Simulation summary

Sc₅Co₄Pb (P4/mmm) | HSE03 (remark: doubtful: it relaxed to a cell whose proportions differ from the given one's by over 8%) | DOS near EF (about ±0.2 eV) 0.334 states/eV per atom | spin polarization near EF 2.32 % | largest on-site spin moment 1.698 Bohr magnetons
Nb₄PbGaC₂ (P6̄m2) | TPSS | DOS near EF (about ±0.2 eV) 0.464 states/eV per atom
MoAu3Te4 (P-43m) | DFT (PBEsol) | DOS near EF (about ±0.2 eV) 0.770 states/eV per atom | spin polarization near EF 39.88 % | largest on-site spin moment 0.594 Bohr magnetons
V₄Fe₅Ge (P4/mmm) | WC | DOS near EF (about ±0.2 eV) 1.140 states/eV per atom | spin polarization near EF 63.64 % | largest on-site spin moment 1.002 Bohr magnetons
fluorite-type LaH₂ (Fm3̄m) | LDA (VWN) | DOS near EF (about ±0.2 eV) 0.334 states/eV per atom | ⟨vF⟩ 4.875 10⁵ m/s
TiMoRuCo₃ (R3m) | r2SCAN meta-GGA | DOS near EF (about ±0.2 eV) 1.528 states/eV per atom
LaNi₂Al₂ (P4/nmm), in the LaPd₂Al₂ lattice | MS0 | DOS near EF (about ±0.2 eV) 0.845 states/eV per atom
PdPtB (P2/m), +1.5% biaxial strain in the (001) plane | DFT (PBEsol) | DOS near EF (about ±0.2 eV) 0.286 states/eV per atom | total energy per atom referenced to zero strain 3.058 meV/atom | avg. in-plane stress (+ = tension) 2.257 GPa
Ta₃Sb (Pm3̄n) | DFT (PBEsol) (remark: doubtful: the average over energy may be far from the value at the Fermi level itself, and can even change the other way) | DOS near EF (about ±0.2 eV) 0.365 states/eV per atom
Ti₃V₂Hf₃ (Immm), under 8 GPa | WC | DOS near EF (about ±0.2 eV) 1.715 states/eV per atom
Mg3Y4Ag (P4/mmm), -1.5% biaxial strain in the (110) plane, other dimensions held | HSE06 hybrid DFT | DOS near EF (about ±0.2 eV) 0.686 states/eV per atom
Rh₅Co (P3̄m1) | PBEsol+SOC | DOS near EF (about ±0.2 eV) 1.287 states/eV per atom | largest on-site spin moment 1.676 Bohr magnetons | highest atom-resolved orbital moment mL in absolute value 0.096 Bohr magnetons
Ru₆BSi₂ (P6̄2m) | DFT (PBEsol) | DOS near EF (about ±0.2 eV) 0.761 states/eV per atom
MgTaO₂ (C2/m) | r2SCAN+rVV10 | DOS near EF (about ±0.2 eV) 0.203 states/eV per atom | ⟨vF⟩ 7.141 10⁵ m/s
Sr₂MgPd₄Sb₃ (P4̄m2) | MVS | DOS near EF (about ±0.2 eV) 0.390 states/eV per atom
LuCo (Cmcm) | MVS | DOS near EF (about ±0.2 eV) 0.913 states/eV per atom | ⟨vF⟩ 1.835 10⁵ m/s